At the r²SCAN level, amorphous SiO2 with a Ta3Sr metal gate (remark: a learned potential made the glass) shows an effective work function (EWF) of 2.97 eV, a work function Φ of the detached electrode of 2.48 eV and a W_sep (unrelaxed) of 2.49 J/m2.
At the r²SCAN level, CrPb on amorphous Al2O3 (remark: a learned potential made the glass; this method failed a lab check: effective work function on HfO₂) shows an effective work function (EWF) of 4.32 eV.
At the r²SCAN level, amorphous HfSiO4 with a Ca3Mn metal gate (remark: a learned potential made the glass; this method failed a lab check: effective work function on HfO₂) shows an effective work function (EWF) of 3.52 eV.
According to r²SCAN, amorphous SiO2 with an OsTi metal gate (remark: a learned potential made the glass) has an effective work function (EWF) of 3.84 eV, a work function Φ of the detached electrode of 3.41 eV and a W_sep (unrelaxed) of 2.34 J/m2.
According to r²SCAN, amorphous ZrO2 with a Zr3Y metal gate (remark: a learned potential made the glass; this method failed a lab check: effective work function on HfO₂) has an effective work function (EWF) of 3.66 eV.
At the r²SCAN level, AuTi on amorphous SiO2 (remark: a learned potential made the glass) shows an effective work function (EWF) of 4.13 eV, a work function Φ of the detached electrode of 4.07 eV and a W_sep (unrelaxed) of 0.934 J/m2.
At the r²SCAN level, amorphous Al2O3 with a PdZr metal gate (remark: a learned potential made the glass; this method failed a lab check: effective work function on HfO₂) shows an effective work function (EWF) of 3.95 eV.
At the r²SCAN level, amorphous ZrO2 with a Pd3Co metal gate (remark: a learned potential made the glass; this method failed a lab check: effective work function on HfO₂) shows an effective work function (EWF) of 4.80 eV.
According to r²SCAN, amorphous HfO2 with a CaSi metal gate (remark: a learned potential made the glass; this method failed a lab check: effective work function on HfO₂) has an effective work function (EWF) of 3.22 eV.
At the r²SCAN level, CoRu on amorphous ZrO2 (remark: a learned potential made the glass; this method failed a lab check: effective work function on HfO₂) shows an effective work function (EWF) of 4.51 eV.
According to r²SCAN, amorphous SiO2 with a Ni3Mn metal gate (remark: a learned potential made the glass) has an effective work function (EWF) of 4.24 eV, a work function Φ of the detached electrode of 4.41 eV and a W_sep (unrelaxed) of 0.712 J/m2.
At the r²SCAN level, amorphous Al2O3 with a BaIn metal gate (remark: a learned potential made the glass; this method failed a lab check: effective work function on HfO₂) shows an effective work function (EWF) of 3.33 eV.
At the r²SCAN level, Ru3Ta on amorphous ZrO2 (remark: a learned potential made the glass; this method failed a lab check: effective work function on HfO₂) shows an effective work function (EWF) of 4.30 eV.
At the r²SCAN level, amorphous ZrO2 with a PtSr metal gate (remark: a learned potential made the glass; this method failed a lab check: effective work function on HfO₂) shows an effective work function (EWF) of 3.58 eV.
According to r²SCAN, amorphous HfSiO4 with a SbTa metal gate (remark: a learned potential made the glass; this method failed a lab check: effective work function on HfO₂) has an effective work function (EWF) of 4.80 eV.
According to r²SCAN, amorphous SiO2 with a TaZn metal gate (remark: a learned potential made the glass) has an effective work function (EWF) of 4.00 eV, a work function Φ of the detached electrode of 4.06 eV and a W_sep (unrelaxed) of 0.583 J/m2.
According to r²SCAN, GaIn on amorphous Al2O3 (remark: a learned potential made the glass; this method failed a lab check: effective work function on HfO₂) has an effective work function (EWF) of 3.96 eV.
According to r²SCAN, amorphous ZrO2 with a Ni3Mo metal gate (remark: a learned potential made the glass; this method failed a lab check: effective work function on HfO₂) has an effective work function (EWF) of 4.38 eV.
According to r²SCAN, Ga3Y on amorphous HfO2 (remark: a learned potential made the glass; this method failed a lab check: effective work function on HfO₂) has an effective work function (EWF) of 3.44 eV.
At the r²SCAN level, amorphous HfO2 with a MnPt metal gate (remark: a learned potential made the glass; this method failed a lab check: effective work function on HfO₂) shows an effective work function (EWF) of 4.58 eV.
At the r²SCAN level, amorphous ZrO2 with a Tc3Ti metal gate (remark: a learned potential made the glass; this method failed a lab check: effective work function on HfO₂) shows an effective work function (EWF) of 4.08 eV.
At the r²SCAN level, amorphous Al2O3 with a SbTi metal gate (remark: a learned potential made the glass; this method failed a lab check: effective work function on HfO₂) shows an effective work function (EWF) of 4.21 eV.
According to r²SCAN, amorphous Al2O3 with an Os metal gate (remark: a learned potential made the glass; this method failed a lab check: effective work function on HfO₂) has an effective work function (EWF) of 4.50 eV.
At the r²SCAN level, amorphous SiO2 with a BiY metal gate (remark: a learned potential made the glass) shows an effective work function (EWF) of 3.43 eV, a work function Φ of the detached electrode of 3.29 eV and a W_sep (unrelaxed) of 0.767 J/m2.
According to r²SCAN, amorphous HfO2 with a Nb3Zr metal gate (remark: a learned potential made the glass; this method failed a lab check: effective work function on HfO₂) has an effective work function (EWF) of 3.62 eV.
At the r²SCAN level, AuZr on amorphous SiO2 (remark: a learned potential made the glass) shows an effective work function (EWF) of 3.88 eV, a work function Φ of the detached electrode of 3.80 eV and a W_sep (unrelaxed) of 1.68 J/m2.
At the r²SCAN level, amorphous HfO2 with a Pt metal gate (remark: a learned potential made the glass; this method failed a lab check: effective work function on HfO₂) shows an effective work function (EWF) of 5.09 eV.
At the r²SCAN level, amorphous HfSiO4 with a Ca3W metal gate (remark: a learned potential made the glass; this method failed a lab check: effective work function on HfO₂) shows an effective work function (EWF) of 3.53 eV.
At the r²SCAN level, amorphous ZrO2 with a Ti3Lu metal gate (remark: a learned potential made the glass; this method failed a lab check: effective work function on HfO₂) shows an effective work function (EWF) of 3.61 eV.
At the r²SCAN level, amorphous HfSiO4 with a NiTi metal gate (remark: a learned potential made the glass; this method failed a lab check: effective work function on HfO₂) shows an effective work function (EWF) of 3.96 eV.
According to r²SCAN, amorphous HfO2 with a Ni3Au metal gate (remark: a learned potential made the glass; this method failed a lab check: effective work function on HfO₂) has an effective work function (EWF) of 4.41 eV.
According to r²SCAN, amorphous SiO2 with a Zr3In metal gate (remark: a learned potential made the glass) has an effective work function (EWF) of 3.88 eV, a work function Φ of the detached electrode of 3.72 eV and a W_sep (unrelaxed) of 1.56 J/m2.